Formula, Case, Functional, Remark, Shortest bond length N-C [Å], Longest bond length N-C [Å], Bond length N-Hf [Å], Height above the adsorbate-free surface's top heavy atom [Å]
"hydroxylated wurtzite ZnO(10-10) with 3.0 terminal OH, 3.0 bridging OH and 3.0 H2O per nm²", "N atom (in C9H24HfN3; bonded to 2 C and Hf; one of 3 alike) of the adsorbed product of the step O-H* + Hf(NEtMe)4 → O-Hf(NEtMe)3* + HNEtMe, adsorbate coverage of 0.75 per nm²", r²SCAN+rVV10, the product may have lower forms, 1.45, 1.46, 2.07, 2.3